Calculated properties

orthorhombic TlK4Cl5 in Immm, no. 71
functional: r2SCAN+rVV10
E_above_hull: 8 meV/atom
cohesive energy Ec: 3.33 eV/atom
density: 2.91 g/cm^3
formation energy with SOC: -2.048 eV/atom

monoclinic DyCeTl2Se4 in P2/m, no. 10
functional: r2SCAN+rVV10
total magnetization excluding the 4f moments of dysprosium: 0.00 μB per formula unit

monoclinic Al5VTi6 in P2/m, no. 10
functional: r²SCAN
calculated energy gap: 0.00 eV

hexagonal PdTi6As2 in P-62m, no. 189
functional: r²SCAN
cell volume per atom: 16.2 Å³/atom

tetragonal Zn4Ir2La in P4_2/mnm, no. 136
functional: r²SCAN
ρλ product along the least favorable axis: 19.6 ×10⁻¹⁶ Ω m²

Sr2IrIn8 in P4/mmm
functional: r²SCAN
reflectivity (450 nm): 68 %
reflectivity (550 nm): 74 %
reflectivity (633 nm): 73 %
reflectivity (650 nm): 73 %

hexagonal Pd7Mg12Sr2 in P-6, no. 174
functional: r²SCAN
unscreened plasma frequency: 4.00 eV
RMS Fermi velocity: 6.17 ×10⁵ m/s
interconnect figure of merit ρλ: 20.1 ×10⁻¹⁶ Ω m²
minimum unscreened plasma frequency: 3.57 eV
plasma frequency along the direction where it is highest: 4.75 eV
product of resistivity and electron mean free path along the most favourable axis: 15.1 ×10⁻¹⁶ Ω m²

monoclinic V4Mn2Ba3O14F2 in C2/m, no. 12
functional: r2SCAN+U shifted to the HSE06 gap
energy at which direct absorption first reaches 1 per micrometre: 3.99 eV
calculated E_onset − Eg: 0.07 eV
energy at which direct absorption first reaches 10 per micrometre: 4.02 eV
absorption coefficient at 589 nm from direct transitions: 0.00 per μm
ideal PCE at 0.5 μm absorber thickness (direct transitions only): 0.0 %

tetragonal Ir3Hf2Sc in P4/mmm, no. 123
functional: r²SCAN
optical dielectric constant (real part, 633 nm): -0.59
imaginary part of the dielectric function at 633 nm: 21

monoclinic MnTlRbCl4 in P2_1/m, no. 11
functional: r2SCAN+U+rVV10
mean Mn spin moment together with the spin it induces in its surroundings: 5 μB

tetragonal TmB2C2 in P4/mbm, no. 127
functional: r²SCAN
average Bader charge of Tm: 1.83 e
average Bader charge of B: 1.74 e
average Bader charge of C: -2.65 e

tetragonal BYF (BaY2F8) in I-42m, no. 121
functional: r²SCAN
mean Ba Bader volume: 26.0 Å³
mean Y Bader volume: 12.6 Å³
mean F Bader volume: 17.7 Å³

tetragonal GaRh2Mg in P4/mmm, no. 123
functional: r²SCAN
average Bader charge of Mg: 1.59 e
average Bader charge of Rh: -1.10 e
average Bader charge of Ga: 0.61 e

monoclinic SnAs2O4 in P2_1/c, no. 14
functional: r2SCAN shifted to the HSE06 gap
energy at which direct absorption first reaches 1 per micrometre: 3.54 eV
calculated E_onset − Eg: 0.08 eV
energy at which direct absorption first reaches 10 per micrometre: 4.23 eV
absorption coefficient at 589 nm from direct transitions: 0.00 per μm
ideal PCE at 0.5 μm absorber thickness (direct transitions only): 1.1 %

chalcopyrite cadmium tin phosphide
functional: r2SCAN+rVV10
m*_DOS (electrons): 0.077 m_0
effective density of states at the conduction band edge at 300 K: 5.4e+17 cm^-3
energy of the next conduction band above the lowest one: 0.81 eV
hole effective mass: 0.39 m_0
effective hole mass for density of states calculations: 0.46 m_0
effective density of states at the valence band edge at 300 K: 7.9e+18 cm^-3

cubic perovskite rubidium magnesium fluoride in Pm-3m, no. 221
functional: r²SCAN
mean Rb Bader volume: 20.8 Å³
mean Mg Bader volume: 4.6 Å³
mean F Bader volume: 13.8 Å³